Simulation summary

Formula & Symmetry & Functional & Remark & Result \\
\hline
orthorhombic LiSr$_{2}$Ge$_{3}$ & Fmmm & HSE06+SOC & - & undoped Seebeck coefficient with scattering by density of states (300 K) 2 μV/K; undoped Seebeck coefficient with scattering by density of states (600 K) 14 μV/K; undoped Seebeck coefficient with scattering by density of states (900 K) 24 μV/K \\
Sr5Ca3Si4 & Pm & HSE06+SOC & - & undoped Seebeck coefficient with scattering by density of states (600 K) -685 μV/K; undoped Seebeck coefficient with scattering by density of states (900 K) -464 μV/K \\
Hg3BeS4 & I-42m & r2SCAN+SOC & The undoped crystal's own electrons and holes change the coefficient by 10 μV/K or more up to 10¹⁸ per cm³ at 900 K, and the second set's often at heavier doping and lower temperature too. Those values hang on the gap, and on giving electrons and holes the same relaxation time. r2SCAN usually makes a gap too narrow. HSE06 gives these bands a gap of 1.38 eV & undoped Seebeck coefficient with scattering by density of states (600 K) -627 μV/K; undoped Seebeck coefficient with scattering by density of states (900 K) -399 μV/K \\
tetragonal ordered CuIn$_{0.5}$Al$_{0.5}$S$_{2}$ & I$\bar{4}$2m & r2SCAN+SOC & The undoped crystal's own electrons and holes change the coefficient by 10 μV/K or more up to 10¹⁸ per cm³ at 900 K, and the second set's often at heavier doping and lower temperature too. Those values hang on the gap, and on giving electrons and holes the same relaxation time. r2SCAN usually makes a gap too narrow. HSE06 gives these bands a gap of 1.75 eV & undoped Seebeck coefficient with scattering by density of states (600 K) -725 μV/K; undoped Seebeck coefficient with scattering by density of states (900 K) -472 μV/K \\
tetragonal BeCdSn$_{2}$As$_{4}$ & I$\bar{4}$2m & HSE06+SOC & - & undoped Seebeck coefficient with scattering by density of states (300 K) -654 μV/K; undoped Seebeck coefficient with scattering by density of states (600 K) -488 μV/K; undoped Seebeck coefficient with scattering by density of states (900 K) -363 μV/K \\
triclinic Nb$_{3}$S$_{5}$ & P1 & r2SCAN+SOC & The undoped crystal's own electrons and holes change the coefficient by 10 μV/K or more up to 10²⁰ per cm³ at 300 K, up to 10²⁰ at 600 K and up to 10²¹ at 900 K, and the second set's often at heavier doping and lower temperature too. Those values hang on the overlap, and on giving electrons and holes the same relaxation time. r2SCAN can close a real gap. HSE06 gives these bands no gap & undoped Seebeck coefficient with scattering by density of states (300 K) 36 μV/K; undoped Seebeck coefficient with scattering by density of states (600 K) 49 μV/K; undoped Seebeck coefficient with scattering by density of states (900 K) 55 μV/K \\
tetragonal Nd$_{2}$BiN & P4/nmm & r2SCAN+SOC & The undoped crystal's own electrons and holes change the coefficient by 10 μV/K or more up to 10²⁰ per cm³ at 300 K, up to 10²¹ at 600 K and up to 10²¹ at 900 K, and the second set's often at heavier doping and lower temperature too. Those values, of which some even have their sign reversed, hang on the overlap, and on giving electrons and holes the same relaxation time. r2SCAN can close a real gap. In the DFT code and without spin-orbit coupling, HSE06 gives these bands no gap & undoped Seebeck coefficient with scattering by density of states (300 K) -6 μV/K; undoped Seebeck coefficient with scattering by density of states (600 K) -4 μV/K; undoped Seebeck coefficient with scattering by density of states (900 K) -6 μV/K \\
rhombohedral Li$_{2}$BaMg$_{2}$Ge$_{2}$ & R$\bar{3}$m & r2SCAN+SOC & The undoped crystal's own electrons and holes change the coefficient by 10 μV/K or more up to 10²⁰ per cm³ at 300 K, up to 10²⁰ at 600 K and up to 10²⁰ at 900 K, and the second set's often at heavier doping and lower temperature too. Those values, of which some even have their sign reversed, hang on the overlap, and on giving electrons and holes the same relaxation time. r2SCAN can close a real gap. HSE06 gives these bands no gap & undoped Seebeck coefficient with scattering by density of states (300 K) -16 μV/K; undoped Seebeck coefficient with scattering by density of states (600 K) -16 μV/K; undoped Seebeck coefficient with scattering by density of states (900 K) -17 μV/K \\